Computed values

Within ωB97M-V without VV10//ωB97X-D3(BJ), gaseous Zr(NMe2)(OH) (name: (dimethylamido)(hydroxo)zirconium) (remark: not checked against measurements; a ground state's spin is unsure; spin-contaminated) is found to have a mean static electronic polarizability of 18.0 Å³. Ni-for-Nb substitution in amorphous Ni<sub>60</sub>Nb<sub>40</sub> (mean across local environments, one per site) was studied in r2SCAN meta-GGA (remark: a learned potential made the glass), where its Bader charge of Ni equals -0.37 e, its Bader volume of Ni equals 13.9 Å³, its magnetic moment of Ni equals 0.0 μB and its distance from Ni to its nearest atom equals 2.56 Å. Within ωB97M-V/SMD//B3LYP-D4, the second transition state in the aqueous cleavage of the Si-C bond of Si(OH)3-CH2SiH3 (a cluster model of SiC or SiCO) by OH⁻ (1 further explicit water, etchant at 1 mol/L, associative path; at this point: Si-C breaks and H transfer) is found to have a Si-C Wiberg bond order (bond to the leaving group) of 0.16, an intrinsic atomic orbital charge on the central Si of 1.90 e and an intrinsic atomic orbital charge on the leaving C of -1.24 e. The vacancy-vacancy pair (V<sub>O</sub>–V<sub>O</sub>) in bixbyite Sc<sub>2</sub>O<sub>3</sub> (charge-state-specific ground-state geometry) was studied in DD-r2SCAN (remark: not checked against measurements), where its relaxation volume (charge +1, Fermi level at the valence band top) equals 0.6 Å³ and its relaxation volume (charge +1, Fermi level at the conduction band bottom) equals 2.0 Å³. RuO4 adsorbed on a full inhibitor layer of HCOOH (bound by HCOOH + OH* → CHO2* + H2O; 1.4 per nm²), less one molecule per cell, on methylated amorphous SiO2 (a model of SiOCH), with 2.8 Si-CH3 and 1.4 OH per nm² (1.45 nm² cell) was studied in transition-state theory on r2SCAN+rVV10 (remark: not checked against measurements; one patch of a glass that a learned potential made; the slab may have a lower form; with estimated vibrations), where its Arrhenius activation energy of molecular desorption (250 °C) equals 0.46 eV, its log10 of the prefactor of molecular desorption in s⁻¹ (250 °C) equals 15.4, its log10 of the rate constant of molecular desorption in s⁻¹ (150 °C) equals 9.9, its log10 of the rate constant of molecular desorption in s⁻¹ (250 °C) equals 10.9 and its log10 of the rate constant of molecular desorption in s⁻¹ (350 °C) equals 11.6. Within r2SCAN meta-GGA, near-interface Si_In plus H in an a-HfO<sub>2</sub>/a-In<sub>2</sub>O<sub>3</sub> stack (3.1 angstroms inside the In<sub>2</sub>O<sub>3</sub> (amorphous) from interface 1) (remark: one site in one model; includes a wider rearrangement of the stack; not checked against measurements) is found to have a binding energy (positive if bound) relative to interstitial H 4.9 Å into the amorphous In2O3 (Fermi level at the VBM of amorphous In2O3) of -0.25 eV, a binding energy (positive if bound) relative to interstitial H 4.9 Å into the amorphous In2O3 (Fermi level at mid-gap of amorphous In2O3) of -0.35 eV and a binding energy (positive if bound) relative to interstitial H 4.9 Å into the amorphous In2O3 (Fermi level at the CBM of amorphous In2O3) of -0.43 eV. Within transition-state theory on optB88-vdW//r2SCAN+rVV10, the reaction HfCl4 → HfCl3* + Cl* at a full inhibitor layer of HCOOH (bound by HCOOH → CHO2* + ½ H2; 7.6 per nm²), less one molecule per cell, on clean Ru(0001) (1.57 nm² supercell, gas pressure 10 Pa) (remark: not checked against measurements; a lower path may exist; from a constrained structure, not a true saddle; the inhibitors move aside, over an unknown barrier; the product can fall back, so it assumes a further step that takes 1 s; the top may be a constrained point on the way into the layer; with estimated vibrations) is found to have a log10 of the net rate per site in s⁻¹, ignoring competing reactions (150 °C) of -14.3, a log10 of the net rate per site in s⁻¹, ignoring competing reactions (250 °C) of -11.6 and a log10 of the net rate per site in s⁻¹, ignoring competing reactions (350 °C) of -9.8. Within RPBE on r2SCAN geometries, vacancy-mediated migration of gold in cubic NiAl in Pm-3m (occupying the Ni lattice site, associated with a missing Ni atom) (remark: not checked against measurements; an upper bound; activation energies built on it missed their lab check) is found to have a migration barrier (in all three dimensions) of 2.39 eV and a top of the highest hop in which the guest moves (above the lowest guest-vacancy pair) of 1.88 eV. vacancy-compensated Fe-doped Hf<sub>0.5</sub>Zr<sub>0.5</sub>O<sub>2</sub> (monoclinic, P21/c) with 6.25% Fe on cation sites and 1.56% vacancies on O sites (relaxed lattice parameters and positions (zero stress), one Hf<sub>15</sub>Zr<sub>15</sub>Fe<sub>2</sub>O<sub>63</sub> SQS, no configurational averaging) was studied in r2SCAN meta-GGA (remark: not checked against measurements), where its shortest edge of the pseudocubic cell equals 5.133 Å, its middle edge of the pseudocubic cell equals 5.180 Å and its longest edge of the pseudocubic cell equals 5.309 Å. a cubic-derived (Fm-3m) HfO<sub>2</sub> (111) film with 2 layers of metal ions and vacuum on both sides (pristine surface) was studied in HSE06 on r2SCAN+rVV10 geometries (remark: not checked against measurements; the k-mesh can miss a band edge), where its electron affinity (from the bulk band edge, mean of both faces) equals 2.33 eV. a free pair of neutral xenon and lanthanum atoms (spin-polarized (unrestricted), lowest state found) was studied in scalar-relativistic r2SCAN, where its expectation value of S² (1.4 Å apart) equals 8.76, its expectation value of S² (1.5 Å apart) equals 8.76, its expectation value of S² (1.6 Å apart) equals 3.77, its expectation value of S² (1.8 Å apart) equals 0.76, its expectation value of S² (2 Å apart) equals 0.76 and its expectation value of S² (2.2 Å apart) equals 0.77. O vacancy near the amorphous SiO<sub>2</sub>/amorphous InGaZnO<sub>4</sub> interface (model 2) (4.4 Å from interface 2 in a-SiO<sub>2</sub>, coordinated by 2 Si) was studied in TASK (remark: one site in one model; a metastable level in HSE06; the same calculation in HSE06 missed its lab check), where its transition level above valence band of amorphous InGaZnO4 (+2/+1) equals 1.79 eV. Within ωB97M-V/C-PCM//B3LYP-D4 with no outer waters, the aqueous equilibrium [Ni(H2O)6]²⁺ + C6H12NO4⁻ ⇌ [Ni(C6H12NO4)(H2O)2]⁺ + 4 H2O (ligand, in any protonation state: bicinate) (remark: the same calculation in ωB97M-V/SMD missed its lab check) is found to have a log10 of the binding constant at 25 °C of 21.5. Within r2SCAN meta-GGA, an In atom (bonded to 5 O; 2.90 Å from the defect) at interstitial H (charge -1; as H on metal; nearest metals Zn at 1.7 Å, Zn at 1.7 Å, Zn at 2.9 Å, In at 2.9 Å and Zn at 3.1 Å) in a-In-Zn-O (cation ratio In:Zn = 1:3) (remark: not checked against measurements; a learned potential made the glass; usually not the lowest form at this charge; without the cell's charged background, about 0.2 eV higher per unit of positive charge; with the core hole its sign may differ) is found to have an initial-state In 1s binding-energy shift (relative to its element's mean in the defect-free film) of -0.21 eV and an initial-state In 1s binding-energy shift (relative to the same atom without the defect) of -0.41 eV. a single Ru adatom on Cu(100) with Ge in a quarter of its top layer was studied in DFT (PBEsol) (remark: not checked against measurements; a lower route may have been missed; the adatom is metastable, as it's lower once it enters or rearranges the surface; functionals disagree on its spin; the added element's arrangement is assumed), where its hopping diffusion barrier in the easiest direction equals 0.987 eV and its barrier for exchange with a surface atom equals 0.190 eV. Within r2SCAN+rVV10, the reaction Zr(CO)2* + 4 F* → Zr vacancy + ZrF4(CO)2(g) at a top Zr atom (originally bonded to 6 F) on β-phase ZrF<sub>4</sub>(100) (surface unit cell of 1.54 nm²) (remark: not checked against measurements) is found to have a desorption energy of the etch product of 3.71 eV.